{"compound": "RuPb2", "space_group": "P42/mnm", "method": "HISS", "density of states within about 0.4 eV of the Fermi level [states/eV per atom]": 0.229}
{"compound": "Au2Cu3In", "space_group": "P-62m", "method": "PET-OMat-S (machine-learned potential)", "lowest optical phonon at the zone centre (negative if imaginary) [cm⁻¹]": 66.92}
{"compound": "TiRh3", "space_group": "Pm-3m", "system": "(111) surface, 11.0 Å film", "method": "HSEsol", "work function [eV]": 4.62}
{"compound": "TiNb2Ge6", "space_group": "C222", "system": "neutral Nb vacancy defect (Vac_Nb), supercell of 36 atoms", "method": "r2SCAN", "mean outward shift of the defect site's first shell of neighbours [Å]": -0.058, "largest shift of a host atom [Å]": 0.149}
{"compound": "K2MnCl6 (potassium hexachloromanganate(IV))", "space_group": "Fm-3m", "method": "PBEsol+DMFT", "calculated band gap [eV]": 1.86}
{"compound": "MnFe8Pt2Pd", "space_group": "Pm", "system": "neutral Fe-on-Pt antisite (Fe_Pt) (next to 11 Fe and 1 Mn), supercell of 24 atoms", "method": "PBEsol", "remark": "not the ground state", "density of states within about 0.4 eV of the Fermi level [states/eV per atom]": 1.178, "spin polarisation near the Fermi level [%]": -21.58, "net spin moment of the cell [μB]": 52.14, "largest spin moment on one atom [μB]": 3.124}
{"compound": "(100)-oriented HfNb2Ga2 surface", "space_group": "P4/mbm", "system": "17.5 Å thick film", "method": "PBEsol", "surface energy [J/m2]": 2.71}
{"compound": "MnFe2Co4Pd2", "space_group": "P3m1", "method": "mBEEF", "remark": "doubtful: it includes the strain energy of another functional's geometry", "formation energy [eV/atom]": 0.04}
{"compound": "Li2MgGeTe4", "space_group": "I-4", "method": "HSE06", "calculated widest gap near the Fermi level [eV]": 1.922, "calculated gap between filled and empty levels [eV]": 1.922}
{"compound": "(101)-oriented FeBi2 surface", "space_group": "I4/mcm", "system": "8.7 Å thick film", "method": "r2SCAN", "remark": "doubtful: it includes the strain energy of another functional's geometry", "surface energy [J/m2]": 0.31}
{"compound": "RhTeBr", "space_group": "R3m", "method": "LDA+U", "calculated band gap [eV]": 0.62}
{"compound": "Al2Te5", "space_group": "I4/m", "method": "r2SCAN", "remark": "doubtful", "hole mass (harmonic mean over directions) [m_e]": 0.508}